proton bound to O at the head-to-tail 90° domain wall on (011) in polar orthorhombic (Pca21) Hf0.5Zr0.5O2, a twin that exchanges b and c, by the operation (a,c,b), cations ordered in planes that alternate along a, charge +1, defect at (0.25, 0.75, 0.75) of the non-polar parent's cell, 3-fold O site, one defect per 75 Å² of wall by r2SCAN on r2SCAN+rVV10 geometries (remark: not checked against measurements; the periodic cell distorts the wall's potential step; uncorrected for its images' field, which can attract the wall) -> unsigned energy difference of the defect between the two domains 0.000 eV
O vacancy at the 180° domain wall on (010) in polar orthorhombic (Pca2₁) Hf0.5Zr0.5O2, with the tetragonal pattern kept and the polar layers in register, cations ordered in planes that alternate along c, at -1% biaxial strain across the polar axis, charge 0, defect at (0.25, 0.75, 0.25) of the non-polar parent's cell, 3-fold O site, one defect per 53 Å² of wall by LDA on r2SCAN+rVV10 geometries (remark: not checked against measurements) -> unsigned energy difference of the defect between the two domains 0.003 eV
Al in place of Hf at the 180° domain wall on (010) in polar orthorhombic (Pca21) Hf0.5Zr0.5O2, with the tetragonal pattern kept and the polar layers in register, cations ordered in planes that alternate along c, at -1% biaxial strain across the polar axis, charge -1, defect at (0, 0, 0) of the non-polar parent's cell, one defect per 53 Å² of wall by r2SCAN+rVV10 (remark: not checked against measurements; uncorrected for its images' field, which can attract the wall) -> unsigned energy difference of the defect between the two domains 0.000 eV
La substituting for Zr paired with an O vacancy at the 180° domain wall on (100) in polar orthorhombic (Pca2₁) ZrO2, with the tetragonal pattern reversed and the polar layers in register, charge +1, defect at (0, 0, 0) and (-0.25, -0.25, 0.25) of the non-polar parent's cell, 3-fold O site, one defect per 51 Å² of wall by r2SCAN+rVV10 (remark: not checked against measurements; uncorrected for its images' field, which can attract the wall) -> unsigned energy difference of the defect between the two domains 0.004 eV
Si in place of Hf at the 180° domain wall on (010) in polar orthorhombic (Pca21) HfO2, with the tetragonal pattern kept and the polar layers in register, at +1% biaxial strain across the polar axis, charge 0, defect at (0, 0, 0) of the non-polar parent's cell, one defect per 53 Å² of wall by PBEsol on r2SCAN+rVV10 geometries (remark: not checked against measurements) -> unsigned energy difference of the defect between the two domains 0.000 eV